Computed values

Cl-terminated Si0.5Ge0.5(100)-(2×1) (one Cl per dimer atom), Al atom (in C4H10Al; bonded to 2 C, and to Cl of the surface) of reacted AlEt3 (split into C4H10AlCl (with Cl from the slab, with no bond to the surface) and C2H5 (on Si)), adsorbate coverage of 0.82 per nm² | r2SCAN+rVV10 (remark: one random arrangement of the alloy; other products may be lower) | Al-C bond distance: 1.96 Å | r(Al_ads–Cl_surf): 2.14 Å | height above the topmost non-hydrogen atom of the adsorbate-free surface: 2.3 Å